Calculated properties

| formula | case | functional | ²⁷Al quadrupolar coupling constant [MHz] | Voronoi atomic spin population ρ [electrons] |
|---|---|---|---|---|
| sapphire (Al<sub>2</sub>O<sub>3</sub>) | substitutional Re impurity at the Al site (ReAl), charge +2, spin 1, about C1 symmetry, nucleus: Al with 6 O at 1.81 to 2.05 Å, 2.9 Å from the atom with the most spin | DD-PBE0 on HSE06 geometries | -3.70 | 0.003 |